formula, case, method, remark, ionization rate constant K_iz for Maxwellian electrons at T_e = 2 eV [m³/s], ionization rate constant K_iz for Maxwellian electrons at T_e = 3 eV [m³/s], ionization rate constant K_iz for Maxwellian electrons at T_e = 5 eV [m³/s], ionization rate constant K_iz for Maxwellian electrons at T_e = 10 eV [m³/s]
gaseous HfCl3(NEtMe), name: trichloro(ethylmethylamido)hafnium, binary-encounter-Bethe (BEB) theory on G0W0 levels//ωB97X-D3(BJ), not checked against measurements, 4.9e-16, 4.6e-15, 3.2e-14, 1.7e-13
gaseous SnMe2Br2, name: dibromodimethyltin, binary-encounter-Bethe (BEB) theory on G0W0 levels//ωB97X-D3(BJ), not checked against measurements, 5.8e-16, 4.8e-15, 3.1e-14, 1.5e-13